{"compound": "antiferrodistortive strontium titanate", "system": "substitutional Rh impurity at the Ti site, net spin moment: 3 μB for charge +2, 2 μB for charge +1", "method": "r2SCAN", "remark": "depends on the cell's size; the host itself traps this carrier about as well; may include a distortion of the host itself; this method missed its lab check", "(2+/+) CTL above the VBM [eV]": 0.30, "(2+/+) CTL below the CBM [eV]": 2.01}